First-principles data

| Crystal | System | Theory | Remark | Result |
|---|---|---|---|---|
| a-SiO$_{2}$ (4.1 OH/nm²) | reaction [C7H18NO2Si]* + Ru(tmm)(CO)3 → [C7H18NO2Si]Ru(tmm)(CO)2* + CO (Ru(tmm)(CO)3 = tricarbonyl(trimethylenemethane)ruthenium) at a full inhibitor layer of (3-aminopropyl)triethoxysilane (bound by APTES + H* → SiC7H18NO2* + C2H6O; 1.4 per nm²), 1.45 nm² surface unit cell, gas-phase pressure of 10 Pa | transition-state theory on rev-vdW-DF2//r2SCAN+rVV10 | not checked against measurements; an unconfirmed saddle; one patch of a glass that a learned potential made; other bonds change too; the slab has a lower form; with estimated vibrations | k$_{B}$ T² d ln k/dT for the reaction from the adsorbed state at 250 °C 1.50 eV; log10 of the forward rate constant from the adsorbed state (s⁻¹) at 250 °C -2.5; log10(k_−1/s⁻¹) for the reverse step at 250 °C 5.7; lg of the reactive collision probability at the surface at 250 °C -16.0 |
| a-Al$_{2}$O$_{3}$ (7.2 OH/nm²) | reaction O-H* + MoCl5 → O-MoCl4* + HCl at a full inhibitor layer of butyl(dimethylamino)dimethylsilane (bound by SiMe2(nBu)(NMe2) + H* → SiC6H15* + C2H7N; 2.7 per nm²), less one molecule per cell,, 1.11 nm² surface unit cell, gas-phase pressure of 10 Pa | transition-state theory on HSE06-D3(BJ)//r2SCAN+rVV10 | not checked against measurements; an unconfirmed saddle; one patch of a glass that a learned potential made; the reference layer relaxed to a lower form; the slab has a lower form; with estimated vibrations | k$_{B}$ T² d ln k/dT for the reaction from the adsorbed state at 400 °C 1.11 eV; log10 of the forward rate constant from the adsorbed state (s⁻¹) at 400 °C 4.9; lg of the reactive collision probability at the surface at 400 °C -3.8 |
| bare W(110) surface | reaction HfCl4 → HfCl3* + Cl* at a full inhibitor layer of trimethoxy(propyl)silane (bound by Si(nPr)(OMe)3 → SiC5H13O2* + CH2O* + ½ H2; 2.0 per nm²), 1.48 nm² surface unit cell, gas-phase pressure of 10 Pa | transition-state theory on optB88-vdW//r2SCAN+rVV10 | not checked against measurements; a lower path may exist; from a constrained structure, not a true saddle; the inhibitors move aside, over an unknown barrier; the top may be a constrained point on the way into the layer; with estimated vibrations | k$_{B}$ T² d ln k/dT for the reaction from the adsorbed state at 250 °C 1.48 eV; log10 of the forward rate constant from the adsorbed state (s⁻¹) at 250 °C -0.9; log10(k_−1/s⁻¹) for the reverse step at 250 °C 5.3; log10(forward TOF / s⁻¹) at 250 °C, without the back reaction -0.9 |
| bare Ru(0001) | reaction Ru(EtCp)2 → C14H17Ru* + H* (by C-H scission; Ru(EtCp)2 = bis(ethylcyclopentadienyl)ruthenium) at a full inhibitor layer of (dimethylamino)trimethylsilane (bound by SiMe3(NMe2) → SiC5H14N* + ½ H2; 1.9 per nm²), 1.57 nm² cell, gas at 10 Pa | transition-state theory on rev-vdW-DF2//r2SCAN+rVV10 | not checked against measurements; from a constrained structure, not a true saddle; the inhibitors move aside, over an unknown barrier; the top may be a constrained point on the way into the layer; with estimated vibrations | k$_{B}$ T² d ln k/dT for the reaction from the adsorbed state at 250 °C 0.51 eV; log10 of the forward rate constant from the adsorbed state (s⁻¹) at 250 °C 7.2; log10(k_−1/s⁻¹) for the reverse step at 250 °C 8.6; lg of the reactive collision probability at the surface at 250 °C -6.7 |
| a-Si$_{3}$N$_{4}$ with 4.3 NH$_{2}$/nm² and 4.3 NH/nm² | reaction C2H3O2* + H2 → AcOH + H* at a full inhibitor layer of acetic acid (bound by AcOH + NH2* → C2H3O2* + NH3; 4.3 per nm²), 1.16 nm² surface unit cell, gas-phase pressure of 10 Pa | transition-state theory on rev-vdW-DF2//r2SCAN+rVV10 | r2SCAN+rVV10 missed its lab check on layers' densities and losses; its edge-sharing tetrahedra may be unusually reactive; one patch of a glass that a learned potential made; the slab has a lower form | k$_{B}$ T² d ln k/dT for the reaction from the adsorbed state at 250 °C 1.93 eV; log10 of the forward rate constant from the adsorbed state (s⁻¹) at 250 °C -9.4; log10(k_−1/s⁻¹) for the reverse step at 250 °C -2.2; Arrhenius activation energy for desorption of the gaseous product at 250 °C 0.57 eV; log10 of the first-order rate constant for desorption of the gaseous product in s⁻¹ at 250 °C 11.2; lg of the reactive collision probability at the surface at 250 °C -22.0 |
| bare TiN(100) | reaction [CHO2]* + MoCl5 → Cl* + [CHO2]MoCl4* at a full inhibitor layer of HCOOH (bound by HCOOH → CHO2* + ½ H2; 5.6 per nm²), 1.78 nm² cell, gas at 10 Pa | transition-state theory on rev-vdW-DF2//r2SCAN+rVV10 | not checked against measurements; each molecule is taken to wait as the bound ion; from a constrained structure, not a true saddle; the adsorbed precursor is ionized, so this holds only at about one per cell; with estimated vibrations | k$_{B}$ T² d ln k/dT for the reaction from the adsorbed state at 400 °C 1.22 eV; log10 of the forward rate constant from the adsorbed state (s⁻¹) at 400 °C 2.2; log10(forward TOF / s⁻¹) at 400 °C, without the back reaction -3.3 |